Simulation summary

L12 NbRu₃, +2% uniaxial strain along [001] | PET-OMAD-S (machine-learned potential) | energy difference ΔE with respect to the unstrained lattice 3.606 meV per atom | uniaxial stress σ (positive in tension) 4.018 GPa
Al2 As2 Ga1 Sb1 (space group No. 156) | HSE | polycrystalline shear wave velocity 3.017 km s⁻¹ | θ_D^el 341.0 K
O6 Pb1 Sc2 Sn1 (space group No. 146) | MACE-MPA-0 (machine-learned potential) | lowest optical phonon frequency at Γ (imaginary shown as negative) 80.93 cm⁻¹
Ac1 O6 Sc1 Te1 (space group No. 149), -1% uniaxial strain along [0001] | PBEsol+D3(BJ) | lowest optical phonon frequency at Γ (imaginary shown as negative) 76.87 cm⁻¹
Ge1 Ni2 Ru2 Si3 Sr2 (space group No. 5), +1.5% biaxial strain in the (001) plane | PET-OMat-S (machine-learned potential) (remark: without LO-TO splitting) | highest optical phonon frequency at Γ 400 cm⁻¹
Cd1 Mg3 S2 Te3 Zn1 (space group No. 8), -1.6% biaxial strain in the (001) plane | r²SCAN | computed minimum direct energy gap 1.783 eV
rhombohedral BaTiO₃ | SevenNet-0 (machine-learned potential) | lowest optical phonon frequency at Γ (imaginary shown as negative) 143.3 cm⁻¹
Mo1 P2 (space group No. 12) | HSE | V/N 14.3 Å³ per atom